* Si(110) surface with each topmost Si atom bonded to one H atom, etch step H2O2(g) → H2O (near the surface, with no covalent bond to it) + O (on the site's own Si and its neighbour Si), with the surface's Si-Si parted (the first reaction of H2O2 near the Si-Si back bond of (*Si)(*SiH)2Si(OH)), simulation box with 1.25 nm² in-plane area: transition-state theory on HSE06-D3(BJ)//r²SCAN+rVV10 (remark: r2SCAN+rVV10 missed its lab check on barriers; another bond may react more easily) decadic logarithm of the barrier-crossing frequency per vacant site in s⁻¹ from the gas at 1 Torr and 25 °C -11.6, decadic logarithm of the barrier-crossing frequency per vacant site in s⁻¹ from the gas at 1 Torr and 250 °C -5.9, decadic logarithm of the barrier-crossing frequency per vacant site in s⁻¹ from the gas at 1 Torr and 600 °C -2.6, base-10 logarithm of the first-order rate constant in s⁻¹ for reaction of the adsorbed reactant at 25 °C -6.1, base-10 logarithm of the first-order rate constant in s⁻¹ for reaction of the adsorbed reactant at 250 °C 1.8, base-10 logarithm of the first-order rate constant in s⁻¹ for reaction of the adsorbed reactant at 600 °C 6.0